According to RS-DDH, CsHSe [#40] has a theoretical lowest direct band-gap energy E$_{dir}$ of 4.812 eV.
According to r²SCAN, TaVAu6 [Cmmm] has a V/N of 17.1 Å³/atom.